Calculated properties

According to DFT-PBE, dolomite-type CaB$_{2}$SnO$_{6}$ (at p = 16 GPa) has a hole mass (harmonic mean over directions) of 2.395 m_e. At the MACE-MPA-0 (machine-learned potential) level, Mg2CdZn2S5 (R3m) shows a bulk modulus of 59 GPa.